Calculated properties

compound & case & functional & remark & result \\
\hline
clean α-Al₂O₃(0001) surface & surface Al atom (bonded to 3 O, and to N of the adsorbate; 0.3 Å above the adsorbate-free surface's top heavy atom; one of 3 alike) beside intact adsorbed Zr(NEtMe)4, adsorption density 0.73 nm⁻² & r2SCAN ΔSCF on r2SCAN+rVV10 geometries & its lab check passed, but had no case like this & Al 2p3/2 chemical shift referenced to the substrate's own Al 2p3/2 line -0.70 eV; initial-state contribution to the Al 2p3/2 core-level shift relative to the substrate peak -0.80 eV; final-state relaxation term in BE(Al 2p3/2) − BE(substrate Al 2p3/2) 0.10 eV \\
bare, unpassivated (110) RuAl & surface Al atom (bonded to 6 Ru and 4 Al, and to Cl of the adsorbate; level with the adsorbate-free surface's top heavy atom) beside adsorbed atomic Cl, adsorption density 1.00 nm⁻² & PBEsol ΔSCF on r2SCAN+rVV10 geometries & its lab check passed, but had no case like this & Al 2p3/2 chemical shift referenced to the substrate's own Al 2p3/2 line 0.65 eV \\
α-cristobalite SiO2(101) with 4.9 single silanols per nm² & Al atom (in C6H19AlN3; bonded to 3 N, and to O of the surface) of reacted Al(NMe2)3 (turned into C6H19AlN3 (with H from the slab, on O)), coverage 0.61 per nm² & PBEsol ΔSCF on r2SCAN+rVV10 geometries & not checked against measurements; other products may be lower & core-level Al 2p3/2 binding-energy shift (relative to Al bonded to 3 N in gaseous Al(NMe2)3) 0.32 eV \\
AlN(101̄0) with coadsorbed NH₂ and H, one on each first-layer Al and N atom, respectively & Al atom (in CH3AlCl; bonded to C and Cl, and to 2 N of the surface) of the adsorbed product of the step N-H* + AlMe2Cl → N-AlMeCl* + CH4, adsorption density 1.08 nm⁻² & r2SCAN ΔSCF on r2SCAN+rVV10 geometries & not checked against measurements; the product may have lower forms & shift in Al 2p3/2 binding energy from that of Al bonded to 2 C and Cl in gas-phase dimethylaluminum chloride (DMAC) -2.42 eV; initial-state part of the Al 2p3/2 shift (relative to Al bonded to 2 C and Cl in gaseous AlMe2Cl) -0.93 eV; final-state (screening) part of the Al 2p3/2 shift (relative to Al bonded to 2 C and Cl in gaseous AlMe2Cl) -1.49 eV \\
bare, unpassivated (110) NiAl & surface Al atom (bonded to 6 Ni and 2 Al, and to N of the adsorbate; 0.4 Å above the adsorbate-free surface's top heavy atom) beside intact adsorbed Sn(NMe2)4, adsorption density 1.08 nm⁻² & RPBE ΔSCF on r2SCAN+rVV10 geometries & its lab check passed, but had no case like this; partly dissociated, with a bond stretched by over 18% & Al 2p3/2 chemical shift referenced to the substrate's own Al 2p3/2 line 0.24 eV \\